Calculated properties

compound	space group	case	functional	remark	result
Mg₂PdH₄	No. 139	-	r2SCAN	-	calculated density 4.172 g/cm3; average nearest-neighbor distance ⟨dNN⟩ 1.826 Å; lattice parameter a 3.124 Å; c lattice constant 12.98 Å; ⟨d⟩ from the Mg site to its 8 NNs 2.112 Å
TaIr₂	No. 63	-	r2SCAN	doubtful	b-axis lattice constant 12.08 Å
HfPt₂S₂Se₄	No. 156	biaxial ε∥ = -1.6%, (0001) plane	r2SCAN+D3(BJ)	-	calculated lowest direct bandgap 1.203 eV
AgBiSb₂Te₄	No. 65	-	r2SCAN	-	density of states N(E) averaged over approximately EF ± 0.4 eV 0.427 states/eV per atom